* amorphous indium-gallium oxide (3:1 In:Ga), O atom (bonded to 3 In and 1 Ga at 1.90 to 2.35 Å), pristine, quenched model 3: HSE06 on r²SCAN geometries (remark: such values missed their lab check; a learned potential made the glass) oxygen-17 quadrupolar coupling C_Q -3.18 MHz
* amorphous InGaZnO4 with a low mass density of 4.75 g cm⁻³, O atom (bonded to 3 In and 1 Ga at 1.87 to 2.25 Å), pristine, quenched model 4: r²SCAN with semicore states (remark: such values missed their lab check; a learned potential made the glass) oxygen-17 quadrupolar coupling C_Q 2.35 MHz